DFT results

rev-vdW-DF2 predicts that MoO2I2* → MoO2I* + I* on Mo(110) already carrying 14.3 × 10¹⁴ Al adatoms/cm² (surface cell area 1.12 nm²) has a molybdenum-iodine distance in the activated complex (bond being broken) of 5.03 Å, a ν‡ (magnitude of the imaginary frequency, fixed slab) of 22 1/cm, a q_Bader(ads) at the TS of -3.97 e and a change in forward activation energy on including zero-point energy of 0.01 eV.